Calculated properties

Calculations on Ti2W7 (space group P-3m1) with r²SCAN yield a K0 of 265 GPa.

Calculations on LaNi2As2 (space group P4/nmm) with r²SCAN yield a K0 of 124 GPa.

Calculations on NbS4I (space group C2/c) with r²SCAN+rVV10 yield a K0 of 22 GPa.

With r²SCAN, we obtain for LiDyO2 (space group Pnma) a K0 of 130 GPa.

Calculations on ZrNiBi (space group Cmcm) with r²SCAN+rVV10 yield a K0 of 56 GPa.

With r²SCAN, we obtain for Ti2FeCu (space group P4/mmm) a K0 of 138 GPa.

Calculations on ZnS (space group P3m1) with r²SCAN yield a K0 of 78 GPa. When ZnS (phase not stated) is measured, the bulk modulus is 76.3 GPa.

Calculations on Rh3Zn2Ge (space group Cmmm) with r²SCAN yield a K0 of 204 GPa.

With r²SCAN, we obtain for Mo2Co5Ir (space group Amm2) a K0 of 238 GPa.

With r²SCAN, we obtain for Ti3Pd4As4 (space group Pm) a K0 of 138 GPa.

With r²SCAN, we obtain for Er6Cu16Al7 (space group Fm-3m) a K0 of 106 GPa.

Calculations on RuGe2 (space group C2/m) with r²SCAN yield a K0 of 158 GPa.

Calculations on Ti2FeIrSb2 (space group R3m) with r²SCAN yield a K0 of 131 GPa.

Calculations on CuSnSbO6 (space group P42nm) with r²SCAN yield a K0 of 199 GPa.

With r²SCAN, we obtain for MgCoSn (space group P4/nmm) a K0 of 67 GPa.

With r²SCAN, we obtain for LaIrZn2 (space group Cmcm) a K0 of 78 GPa.

Calculations on Ca2NiPtN (space group P4/mmm) with r²SCAN yield a K0 of 93 GPa.

With r²SCAN, we obtain for Sr2Ag2TeSeF2 (space group P4mm) a K0 of 55 GPa.

With r²SCAN+rVV10, we obtain for AuAsS (space group Pca21) a K0 of 47 GPa.

With r²SCAN, we obtain for ScMgRh4Al2 (space group P4/mmm) a K0 of 176 GPa.

With r²SCAN, we obtain for Pd5Cu (space group Cmmm) a K0 of 177 GPa.

Calculations on Ni2NbSn (space group P63/mmc) with r²SCAN yield a K0 of 186 GPa.

Calculations on CuMnSb2Se5 (space group Cmc21) with r²SCAN+rVV10 yield a K0 of 29 GPa.

Calculations on CaV2O4 (space group P21/m) with r²SCAN+U yield a K0 of 132 GPa.

With r²SCAN, we obtain for La3Zn2In3 (space group Cmcm) a K0 of 54 GPa.

With r²SCAN, we obtain for Ti2MnPdPt2Al2 (space group P-4m2) a K0 of 158 GPa.

With r²SCAN, we obtain for CuTaS2 (space group P63mc) a K0 of 135 GPa.

With r²SCAN, we obtain for YNbC2 (space group R-3m) a K0 of 211 GPa.

With r²SCAN, we obtain for HfZr2Si2 (space group P4/mbm) a K0 of 142 GPa.

Calculations on Y2InSe (space group R-3m) with r²SCAN+rVV10 yield a K0 of 69 GPa.

With r²SCAN, we obtain for ZnTa2O6 (space group Imm2) a K0 of 192 GPa.

Calculations on Ti6GaGe (space group P-6m2) with r²SCAN yield a K0 of 131 GPa.